Calculated properties

crystal; space group; theory; ΔHf [eV per atom]
Sc4BiTe4; C2/m, no. 12; PBEsol; -1.14
PbMg2HgTe4; P2/m, no. 10; r²SCAN; -0.59